DFT results

Compound & Space group & System & Theory & net spin moment [μB per atom] \\
\hline
tetragonal ZnGdPtGe$_{2}$ & I$\bar{4}$m2 & using the MgGdPtGe$_{2}$ cell parameters & HSE06 & 1.4 \\